Simulation summary

- Co/Si-terminated CoSi2(110) with an adlayer of O atoms, 1.21 nm² cell: RPBE//rev-vdW-DF2 (remark: not checked against measurements; the surface itself rearranges; at best metastable in rev-vdW-DF2; lies above a mixture of thinner and denser layers in rev-vdW-DF2; the program warned about an electronic state; may be far too high, as forms that rebuild the surface were set aside) integral formation energy per adsorbate at 18.1 nm⁻², referred to gaseous O2 -2.74 eV